Formula; Symmetry; Case; Functional; Result
TaI3Br; C2/m, #12; -; DFT (LDA); "shear modulus (Hill average) 12.48 GPa; Young's modulus (Hill average) 31.91 GPa; Poisson's ratio (Hill average) 0.278"
TaMo7; Immm, #71; -; PET-MAD-S 1.6 (machine-learned potential); "shear modulus (Hill average) 97.60 GPa; Young's modulus (Hill average) 247.4 GPa; Poisson's ratio (Hill average) 0.267; longitudinal speed of sound in a polycrystal 5.273 km/s; transverse speed of sound in a polycrystal 2.972 km/s; elastic Debye temperature 390.5 K"
BaAu2HfSe4; I222, #23; on the lattice of BaAg2HfSe4; PET-OMAD-S (machine-learned potential); "shear modulus (Hill average) 6.05 GPa; Young's modulus (Hill average) 17.20 GPa; Poisson's ratio (Hill average) 0.422; longitudinal speed of sound in a polycrystal 2.380 km/s; transverse speed of sound in a polycrystal 0.875 km/s; elastic Debye temperature 98.66 K"
CoAuCu4Sn6; P-3m1, #164; -; MACE-MPA-0 (machine-learned potential); "shear modulus (Hill average) 26.78 GPa; Young's modulus (Hill average) 72.00 GPa; elastic constant C11 107.1 GPa; elastic constant C12 68.40 GPa; elastic constant C13 54.01 GPa; elastic constant C33 126.8 GPa"
Sc6Zn6SnGe2; C2/m, #12; -; SevenNet-l3i5 (machine-learned potential); "shear modulus (Hill average) 28.63 GPa; Young's modulus (Hill average) 77.49 GPa; Poisson's ratio (Hill average) 0.353; longitudinal speed of sound in a polycrystal 4.716 km/s; transverse speed of sound in a polycrystal 2.246 km/s; elastic Debye temperature 286.7 K"
Fe4Co3Ni; Pmmm, #47; -; PET-OMat-S (machine-learned potential); "shear modulus (Hill average) 46.47 GPa; Young's modulus (Hill average) 127.7 GPa; Poisson's ratio (Hill average) 0.374; longitudinal speed of sound in a polycrystal 5.277 km/s; transverse speed of sound in a polycrystal 2.366 km/s; elastic Debye temperature 352.3 K"
C24H10F24N10Co2; P-1, #2; -; rVV10; "shear modulus (Hill average) 4.85 GPa; Young's modulus (Hill average) 12.76 GPa; Poisson's ratio (Hill average) 0.314"
Fe9Co2Ni; P4/mmm, #123; -; SevenNet-0 (machine-learned potential); "shear modulus (Hill average) 45.75 GPa; Young's modulus (Hill average) 127.8 GPa; elastic constant C11 327.7 GPa; elastic constant C12 106.9 GPa; elastic constant C13 194.2 GPa; elastic constant C33 215.3 GPa"
Sc4Ag2NiAl; R-3m, #166; -; SevenNet-0 (machine-learned potential); "shear modulus (Hill average) 13.00 GPa; Young's modulus (Hill average) 36.94 GPa; elastic constant C11 93.68 GPa; elastic constant C12 71.14 GPa; elastic constant C13 61.67 GPa; elastic constant C33 120.8 GPa"
HfPd8; I4/mmm, #139; -; PET-OMat-S (machine-learned potential); "shear modulus (Hill average) 56.28 GPa; Young's modulus (Hill average) 151.4 GPa; elastic constant C11 261.1 GPa; elastic constant C12 86.26 GPa; elastic constant C13 142.4 GPa; elastic constant C33 198.4 GPa"
BaS; P63/mmc, #194; -; DFT (LDA); "shear modulus (Hill average) 24.83 GPa; Young's modulus (Hill average) 63.80 GPa; elastic constant C11 71.65 GPa; elastic constant C12 38.03 GPa; elastic constant C13 29.70 GPa"
C5N4; R3c, #161; -; r2SCAN+D3(BJ); "shear modulus (Hill average) 9.19 GPa; Young's modulus (Hill average) 21.19 GPa; elastic constant C11 21.98 GPa; elastic constant C12 2.09 GPa; elastic constant C13 2.96 GPa"